Calculated properties

revTPSS gives Ti2PtPdSi4 (Pm, No. 6) (under 2.5 GPa) an electronic density of states near the Fermi level (within about 0.2 eV) of 0.412 states/eV per atom.

PW91 gives MnFe3B4 (Pm, No. 6) an electronic density of states near the Fermi level (within about 0.2 eV) of 0.610 states/eV per atom, a spin polarization near the Fermi level of -65.93 % and a maximum atom-resolved spin moment of 1.719 Bohr magnetons.

MACE-MPA-0 (machine-learned potential) predicts that SnGe3HfSiN8 (Pm) (-0.75% uniaxial strain along [100]) has a ΔE vs. the undeformed cell of 0.194 meV per atom and a uniaxial stress σ (positive in tension) of -0.612 GPa.

HSE03 predicts that Mg2Zn4Se3Te3 (P3m1, No. 156) has a theoretical band-gap energy of 1.50 eV.

MACE-MPA-0 (machine-learned potential) predicts that AlSi2O6 (C222, No. 21) (-3% (001) biaxial strain, out-of-plane dimension fixed) has a ΔE vs. the undeformed cell of 20.34 meV per atom and a ⟨σ∥⟩ (tension positive) of -7.320 GPa.

r²SCAN predicts that Sr5Mn4CO13 (Pm, No. 6) has a magnetic moment per atom of 0.70 μ_B/atom.

GGA-PBE gives Cu2BaGeO4 (P-3m1, No. 164) a theoretical band-gap energy of 0.00 eV.

PBE0 gives calcite calcium carbonate a theoretical band-gap energy of 7.89 eV.